Relaxed structures from a DFT study of Ga on In's site at the In core of the 90° Shockley partial in InP (F-43m)

They can include metastable forms and reference structures, such as a clean host or a free molecule. Learned potentials proposed many of the starting structures, and made any amorphous part.

The defect in the dipole's cell (GaIn287P288, charge +2), relaxed in r2SCAN:
576
Lattice="20.4103 -20.5032 0.021 22.9027 20.5032 -0.0398 0 0 16.707" pbc="T T T"
In 23.623 -16.653 0.017
In 18.696 -13.239 0.011
P 11.412 -10.674 0.025
In 8.963 -6.358 0.019
In 30.702 -6.43 0.017
P 30.781 -3.865 0.003
P 37.694 -3.931 -0.003
P 8.882 -3.786 0.022
In 3.969 -2.979 0.014
In 1.123 0.43 0.008
In 8.315 0.434 0.048
P 36.878 2.934 -0.006
P 17.409 6.437 -0.01
P 24.591 6.425 -0.011
P 31.877 6.357 0.039
In 34.302 7.243 -0.005
In 19.816 7.276 -0.015
In 27.016 7.271 -0.003
P 19.828 9.825 -0.003
P 27.053 9.833 -0.007
In 15.04 10.628 0.023
In 22.228 10.691 -0.014
In 29.473 10.69 0.009
P 22.181 13.249 -0.017
P 29.451 13.26 -0.011
In 17.391 14.026 -0.008
In 24.586 14.104 -0.02
P 24.462 16.662 -0.035
In 19.64 17.493 -0.031
P 3.559 -0.439 0.079
In 31.862 3.778 0.111
P 15.005 13.172 0.082
In 33.185 -3.086 0.285
P 33.934 -0.616 0.901
P 36.006 -0.629 1.743
In 12.66 -6.341 2.042
P 12.725 -3.751 1.96
In 15.226 -2.974 2.035
P 30.048 -0.499 2
P 22.934 -0.43 2.048
In 25.381 0.449 1.983
In 40.855 0.449 2.041
In 11.501 0.653 1.971
P 18.434 2.991 2.046
In 6.774 3.907 2.036
In 9.051 7.304 2.036
P 22.854 20.059 2.049
P 17.629 -17.507 2.091
In 20.038 -16.646 2.098
P 19.911 -14.092 2.096
P 27.082 -14.055 2.07
In 15.026 -13.273 2.101
In 22.315 -13.239 2.095
P 15.032 -10.691 2.097
P 22.283 -10.682 2.088
P 29.446 -10.665 2.074
In 31.863 -9.906 2.072
In 10.206 -9.779 2.118
In 17.459 -9.831 2.097
In 24.68 -9.817 2.089
P 31.847 -7.368 2.082
P 17.514 -7.259 2.098
P 24.718 -7.263 2.081
P 10.219 -7.188 2.109
In 19.943 -6.412 2.087
In 27.117 -6.417 2.08
P 27.224 -3.86 2.069
P 5.234 -3.81 2.112
P 20.094 -3.847 2.086
In 36.515 -3.142 2.1
In 22.523 -2.972 2.071
In 29.622 -3.039 2.088
In 7.651 -2.912 2.143
P 15.723 -0.416 2.054
In 4.819 0.439 2.132
In 18.201 0.441 2.066
P 4.416 2.982 2.073
P 25.693 2.995 2.055
P 11.367 3.146 2.062
In 35.543 3.716 2.081
In 28.154 3.824 2.068
In 13.778 3.937 2.069
In 20.86 3.857 2.057
P 35.504 6.314 2.071
P 20.985 6.41 2.076
P 28.233 6.391 2.079
P 13.825 6.462 2.072
In 30.669 7.233 2.131
In 16.233 7.266 2.09
In 23.393 7.282 2.076
P 16.238 9.806 2.109
P 23.429 9.84 2.077
P 30.697 9.816 2.097
In 18.631 10.663 2.088
In 25.842 10.699 2.079
P 18.584 13.214 2.09
P 25.814 13.263 2.072
In 20.971 14.087 2.074
In 28.23 14.128 2.079
P 20.841 16.643 2.058
In 23.228 17.512 2.052
In 34.225 -6.539 2.216
P 7.303 -0.36 2.245
P 33.029 2.883 2.249
P 34.166 -4.002 2.405
In 32.351 0.415 2.647
P 12.342 -0.492 4.036
In 28.825 0.427 4.032
In 37.091 0.427 3.992
In 11.595 -2.981 4.127
P 26.437 -0.438 4.119
P 39.574 -0.435 4.06
In 21.748 0.443 4.142
P 14.918 3.014 4.137
P 22.046 2.992 4.142
P 36.851 2.97 4.15
In 39.292 3.837 4.133
In 24.478 3.857 4.14
P 10.243 6.53 4.138
P 24.444 16.653 4.144
In 19.642 17.529 4.134
P 21.238 -17.517 4.182
In 23.635 -16.656 4.185
P 16.275 -14.106 4.183
P 23.506 -14.104 4.182
In 18.694 -13.247 4.183
In 25.896 -13.245 4.178
P 11.415 -10.685 4.198
P 18.673 -10.685 4.18
P 25.853 -10.695 4.173
In 28.246 -9.861 4.168
In 13.83 -9.782 4.178
In 21.087 -9.832 4.177
P 21.137 -7.272 4.17
P 28.248 -7.323 4.169
P 13.857 -7.193 4.162
In 30.663 -6.595 4.177
In 16.301 -6.363 4.173
In 23.543 -6.403 4.168
In 9.015 -6.267 4.204
P 30.642 -4.072 4.159
P 37.707 -3.9 4.202
P 16.41 -3.782 4.167
P 23.683 -3.846 4.159
P 9.038 -3.653 4.213
In 3.943 -2.986 4.19
In 18.889 -2.974 4.161
In 26.089 -2.984 4.154
P 3.566 -0.44 4.173
P 19.289 -0.429 4.184
In 1.15 0.436 4.151
In 14.704 0.478 4.223
P 29.346 2.946 4.179
P 7.862 3.113 4.167
In 17.322 3.86 4.165
In 10.217 4.012 4.202
P 31.872 6.348 4.243
P 17.402 6.407 4.176
P 24.6 6.418 4.156
In 34.304 7.228 4.166
In 12.65 7.303 4.168
In 19.804 7.264 4.168
In 27.024 7.277 4.162
P 12.642 9.835 4.167
P 19.826 9.814 4.172
P 27.07 9.846 4.163
In 15.051 10.624 4.206
In 22.223 10.685 4.167
In 29.492 10.722 4.177
P 22.176 13.24 4.162
P 29.497 13.305 4.164
In 17.396 14.049 4.184
In 24.579 14.097 4.158
In 31.844 3.769 4.332
P 15.028 13.159 4.259
In 8.358 0.602 4.413
In 32.927 -3.124 4.484
P 32.252 -0.635 5.124
In 10.819 0.604 5.759
P 30.171 -0.634 5.942
P 36.128 -0.5 6.138
P 17.52 -7.242 6.249
P 20.094 -3.843 6.239
In 29.585 -3.129 6.233
In 22.521 -2.972 6.243
P 22.919 -0.43 6.228
In 40.831 0.435 6.15
In 25.337 0.464 6.226
P 25.664 3.007 6.241
P 11.427 3.053 6.205
In 20.884 3.851 6.242
In 28.112 3.853 6.237
P 13.832 6.438 6.24
In 9.048 7.309 6.244
In 23.4 7.273 6.246
P 25.8 13.243 6.245
In 20.975 14.101 6.247
In 28.212 14.101 6.247
P 20.84 16.659 6.226
In 23.228 17.527 6.23
P 22.868 20.078 6.198
P 17.607 -17.517 6.264
In 20.025 -16.661 6.271
P 19.902 -14.104 6.273
P 27.075 -14.057 6.284
In 22.309 -13.251 6.272
In 15.069 -13.228 6.273
P 15.05 -10.659 6.262
P 22.276 -10.692 6.266
P 29.444 -10.657 6.265
In 31.853 -9.869 6.284
In 10.21 -9.782 6.286
In 17.473 -9.809 6.262
In 24.674 -9.828 6.26
P 24.707 -7.274 6.258
P 31.846 -7.332 6.293
P 10.224 -7.192 6.287
In 19.948 -6.403 6.253
In 27.108 -6.444 6.26
In 12.664 -6.327 6.277
P 27.189 -3.892 6.253
P 5.197 -3.847 6.272
P 12.735 -3.736 6.295
In 36.51 -3.046 6.274
In 7.601 -2.929 6.287
In 15.235 -2.92 6.293
P 6.999 -0.432 6.334
In 4.624 0.429 6.309
In 18.115 0.442 6.296
P 4.373 2.984 6.27
P 18.473 2.983 6.251
In 35.637 3.84 6.28
In 6.734 3.901 6.282
In 13.808 3.897 6.26
P 20.994 6.407 6.251
P 28.221 6.412 6.258
P 35.554 6.401 6.256
In 16.231 7.265 6.27
In 30.655 7.259 6.306
P 16.242 9.808 6.293
P 23.43 9.831 6.252
P 30.693 9.833 6.272
In 18.637 10.66 6.262
In 25.842 10.683 6.252
P 18.596 13.208 6.263
In 34.238 -6.523 6.363
P 15.654 -0.377 6.399
P 33.215 2.938 6.43
P 34.192 -3.981 6.481
In 33.846 0.463 6.82
P 10.542 -0.453 8.085
P 26.63 -0.427 8.239
In 29.123 0.436 8.181
In 37.368 0.404 8.172
P 21.134 -7.261 8.344
P 13.892 -7.236 8.339
In 16.328 -6.393 8.347
In 23.544 -6.396 8.344
P 16.474 -3.831 8.34
P 23.689 -3.834 8.333
In 18.924 -2.986 8.338
In 26.098 -2.955 8.332
In 11.259 -2.924 8.281
P 19.361 -0.451 8.32
P 39.759 -0.45 8.285
In 21.766 0.449 8.312
P 36.88 2.935 8.348
P 7.928 2.988 8.339
P 22.053 2.996 8.339
P 29.38 2.977 8.303
In 10.278 3.914 8.303
In 17.373 3.917 8.345
In 24.476 3.871 8.334
In 39.296 3.85 8.328
P 24.591 6.424 8.342
P 10.249 6.455 8.309
In 34.302 7.243 8.348
In 12.646 7.27 8.328
In 19.834 7.295 8.342
P 12.647 9.804 8.337
P 27.048 9.827 8.347
In 22.238 10.701 8.341
P 29.435 13.243 8.343
P 22.184 13.257 8.337
In 17.394 14.034 8.347
In 24.588 14.108 8.334
P 24.457 16.664 8.32
In 19.644 17.498 8.323
P 21.22 -17.52 8.367
In 23.612 -16.653 8.377
P 16.279 -14.093 8.365
P 23.507 -14.096 8.364
In 18.698 -13.239 8.362
In 25.885 -13.193 8.357
P 11.413 -10.674 8.379
P 18.671 -10.675 8.353
P 25.87 -10.646 8.352
In 13.838 -9.81 8.358
In 21.087 -9.824 8.353
In 28.27 -9.801 8.35
P 28.3 -7.252 8.352
In 8.943 -6.379 8.377
In 30.705 -6.432 8.374
P 30.783 -3.865 8.359
P 37.697 -3.924 8.351
P 8.845 -3.821 8.382
In 3.962 -2.978 8.37
P 3.551 -0.437 8.439
In 1.119 0.43 8.367
In 8.159 0.415 8.426
P 14.996 3.118 8.358
P 31.876 6.357 8.391
P 17.441 6.454 8.351
In 27.014 7.266 8.35
P 19.841 9.841 8.352
In 15.042 10.64 8.38
In 29.467 10.679 8.363
P 15.007 13.184 8.437
In 14.529 0.608 8.526
In 31.86 3.778 8.463
In 33.186 -3.085 8.639
P 33.935 -0.615 9.254
In 12.051 0.605 9.824
P 36.008 -0.628 10.096
P 12.75 -3.718 10.295
In 25.395 0.452 10.329
P 17.628 -17.507 10.448
P 27.08 -14.055 10.429
P 22.281 -10.68 10.441
P 29.445 -10.665 10.431
In 31.86 -9.901 10.447
In 17.46 -9.832 10.445
In 24.678 -9.814 10.441
P 31.847 -7.364 10.446
P 17.517 -7.263 10.441
P 24.715 -7.259 10.434
In 19.944 -6.412 10.435
In 27.115 -6.411 10.434
In 12.668 -6.305 10.391
P 27.221 -3.854 10.421
P 20.099 -3.849 10.43
In 22.525 -2.969 10.42
In 29.621 -3.037 10.441
In 15.269 -2.912 10.406
P 30.043 -0.496 10.351
P 15.904 -0.415 10.438
P 22.956 -0.429 10.383
In 18.28 0.439 10.429
In 40.861 0.449 10.401
P 4.4 2.98 10.439
P 11.425 3.045 10.379
P 18.477 2.993 10.443
P 25.699 2.998 10.408
In 35.543 3.716 10.434
In 28.158 3.827 10.421
In 6.757 3.905 10.403
In 20.881 3.864 10.434
In 13.777 3.966 10.425
P 35.503 6.314 10.424
P 21 6.416 10.432
P 28.237 6.393 10.432
P 13.841 6.49 10.429
In 9.053 7.303 10.383
In 16.245 7.281 10.435
In 23.403 7.287 10.432
P 23.433 9.844 10.433
In 18.637 10.673 10.441
In 25.845 10.7 10.435
P 18.587 13.222 10.445
P 25.811 13.262 10.427
In 20.974 14.093 10.429
In 28.226 14.125 10.434
P 20.843 16.647 10.413
In 23.23 17.515 10.409
P 22.863 20.063 10.417
In 20.037 -16.647 10.457
P 19.91 -14.092 10.45
In 15.026 -13.273 10.455
In 22.314 -13.238 10.451
P 15.033 -10.692 10.451
In 10.211 -9.773 10.472
P 10.23 -7.183 10.459
P 5.225 -3.815 10.468
In 36.516 -3.14 10.455
In 7.644 -2.919 10.508
In 4.791 0.436 10.511
In 30.672 7.236 10.485
P 16.246 9.82 10.462
P 30.702 9.819 10.451
In 34.225 -6.535 10.573
P 33.028 2.883 10.601
P 7.253 -0.376 10.653
P 34.167 -3.999 10.761
In 32.348 0.415 10.999
P 12.337 -0.418 12.214
In 37.089 0.427 12.346
In 11.635 -2.888 12.449
P 39.571 -0.437 12.414
In 28.825 0.43 12.386
P 21.236 -17.518 12.544
In 23.632 -16.656 12.549
P 16.274 -14.106 12.537
P 23.505 -14.104 12.539
In 18.693 -13.248 12.537
In 25.893 -13.241 12.531
P 18.672 -10.686 12.531
P 25.849 -10.691 12.528
In 28.243 -9.859 12.521
In 13.829 -9.777 12.529
In 21.086 -9.831 12.529
P 21.136 -7.271 12.523
P 28.244 -7.32 12.523
P 13.858 -7.188 12.509
In 30.659 -6.59 12.537
In 16.31 -6.384 12.522
In 23.541 -6.4 12.52
In 9.029 -6.252 12.548
P 30.639 -4.068 12.514
P 16.436 -3.816 12.516
P 23.681 -3.843 12.511
In 3.945 -2.988 12.547
In 18.907 -2.986 12.515
In 26.088 -2.979 12.508
P 19.406 -0.456 12.521
P 26.437 -0.433 12.476
In 1.157 0.436 12.527
In 21.828 0.443 12.502
In 14.707 0.474 12.483
P 29.349 2.949 12.533
P 22.075 2.994 12.51
P 36.85 2.969 12.504
P 7.904 3.122 12.515
In 39.29 3.837 12.488
In 17.277 3.856 12.516
In 24.499 3.865 12.501
In 10.284 3.981 12.467
P 17.407 6.402 12.52
P 24.609 6.425 12.514
P 10.251 6.509 12.474
In 34.305 7.23 12.519
In 12.658 7.276 12.527
In 19.805 7.262 12.516
In 27.031 7.283 12.517
P 12.646 9.813 12.534
P 19.825 9.813 12.525
P 27.076 9.852 12.518
In 22.223 10.685 12.521
In 29.498 10.729 12.53
P 22.176 13.24 12.517
P 29.508 13.313 12.515
In 17.395 14.046 12.54
In 24.579 14.097 12.513
P 24.445 16.653 12.501
In 19.641 17.527 12.489
P 11.416 -10.684 12.552
P 37.706 -3.903 12.557
P 9.071 -3.641 12.557
P 3.575 -0.441 12.569
P 14.855 3.049 12.58
P 31.874 6.35 12.597
In 15.048 10.62 12.558
P 15.026 13.155 12.615
In 31.846 3.77 12.685
In 32.925 -3.123 12.839
In 8.368 0.613 12.779
P 32.249 -0.634 13.478
In 10.91 0.706 13.976
P 30.169 -0.631 14.297
P 36.124 -0.502 14.49
In 40.825 0.434 14.506
P 11.552 3.136 14.521
Ga 13.77 3.915 14.496
P 17.605 -17.517 14.62
In 20.022 -16.66 14.628
P 19.9 -14.102 14.628
P 27.08 -14.055 14.634
In 15.068 -13.228 14.626
In 22.306 -13.248 14.627
P 15.049 -10.659 14.613
P 22.273 -10.69 14.621
P 29.446 -10.664 14.613
In 31.853 -9.875 14.638
In 10.212 -9.777 14.639
In 17.474 -9.819 14.618
In 24.67 -9.825 14.613
P 17.524 -7.254 14.605
P 24.703 -7.271 14.611
P 31.845 -7.338 14.648
P 10.228 -7.185 14.636
In 19.951 -6.411 14.611
In 27.104 -6.443 14.614
In 12.663 -6.318 14.62
P 20.103 -3.851 14.6
P 27.186 -3.89 14.608
P 5.213 -3.842 14.625
P 12.731 -3.722 14.631
In 29.582 -3.125 14.588
In 15.242 -3.001 14.632
In 22.529 -2.975 14.603
In 36.507 -3.049 14.628
In 7.626 -2.944 14.62
P 15.771 -0.46 14.593
P 22.942 -0.434 14.611
In 18.237 0.433 14.583
In 25.354 0.465 14.596
P 4.4 2.985 14.623
P 18.466 2.982 14.593
P 25.677 3.008 14.602
In 35.636 3.84 14.634
In 6.76 3.905 14.619
In 20.885 3.853 14.594
In 28.122 3.857 14.595
P 13.83 6.294 14.577
P 20.991 6.407 14.604
P 28.225 6.416 14.614
P 35.553 6.401 14.61
In 16.205 7.228 14.601
In 9.055 7.3 14.574
In 23.4 7.274 14.6
P 16.225 9.775 14.643
P 23.43 9.832 14.606
P 30.696 9.839 14.626
In 18.622 10.639 14.612
In 25.843 10.686 14.606
P 18.588 13.191 14.617
P 25.806 13.247 14.599
In 20.968 14.091 14.601
In 28.221 14.105 14.598
P 20.836 16.651 14.581
In 23.224 17.522 14.586
P 22.859 20.072 14.559
In 34.235 -6.527 14.717
P 7.075 -0.439 14.727
In 4.679 0.433 14.687
In 30.658 7.264 14.661
P 34.19 -3.984 14.835
P 33.215 2.938 14.784
In 33.843 0.463 15.173
P 10.863 -0.343 16.471
In 29.126 0.436 16.54
In 37.362 0.402 16.524
P 14.829 3.203 16.543
In 11.303 -2.9 16.648
P 39.75 -0.454 16.637
P 26.635 -0.429 16.608
In 15.037 0.728 16.641
In 10.306 3.944 16.587
In 12.662 7.226 16.65
P 21.229 -17.519 16.717
P 16.277 -14.093 16.718
P 23.509 -14.096 16.715
In 25.886 -13.192 16.706
P 18.67 -10.676 16.713
P 25.869 -10.646 16.703
In 13.838 -9.812 16.709
In 21.085 -9.825 16.709
In 28.27 -9.807 16.698
P 21.134 -7.263 16.704
P 28.3 -7.256 16.703
P 13.887 -7.236 16.686
In 16.33 -6.415 16.704
In 23.544 -6.399 16.702
P 16.478 -3.848 16.697
P 23.691 -3.837 16.694
In 18.931 -2.997 16.693
In 26.099 -2.957 16.69
P 19.338 -0.455 16.691
In 21.759 0.444 16.681
P 7.973 2.993 16.674
P 22.052 2.991 16.687
P 29.383 2.977 16.661
In 17.314 3.906 16.658
In 24.478 3.871 16.688
In 39.292 3.851 16.681
P 10.249 6.472 16.659
P 12.655 9.767 16.677
